Calculated properties

r2SCAN on HSE06 geometries predicts that a vacancy–Nb defect pair (Vac_O–Nb_Zr) in m-zirconium dioxide (charge -2, spin 1/2, on the O site with 4 Zr at a mean 2.21 Å, about C1 symmetry, nucleus: Zr with 7 O at 2.05 to 2.28 Å, 3.47 Å from the atom with the most spin) (remark: hardly checked against measurements for such a metal; the isotropic part lacks core polarization; in a test radical the isotropic part was over 25% off the all-electron value) has an axial ⁹¹Zr hyperfine coupling b (A∥ = a + 2b) of 0.52 MHz.
hybrid DFT (HSE06) gives Y on the Hf site (Y_Hf) in ordered Hf0.5Zr0.5O2 (Pc) (polar orthorhombic phase, Hf and Zr in alternate (001) planes, charge 0, spin 1/2, about C1 symmetry, nucleus: Zr with 7 O at 2.03 to 2.29 Å, 2.29 Å from the atom with the most spin) (remark: a lower, rearranged state exists; the defect's images may have set the spin's place; the isotropic part lacks core polarization) an axial ⁹¹Zr hyperfine coupling b (A∥ = a + 2b) of -0.58 MHz.
r2SCAN on HSE06 geometries predicts that an O vacancy defect (Vac_O) in zircon-type ZrSiO4 (charge +1, spin 1/2, about Cs symmetry, nucleus: Zr with 7 O at 2.03 to 2.27 Å, 3.78 Å from the atom with the most spin) (remark: this charge is never the stable one; the isotropic part lacks core polarization; in a test radical the isotropic part was over 25% off the all-electron value) has an axial ⁹¹Zr hyperfine coupling b (A∥ = a + 2b) of -4.17 MHz.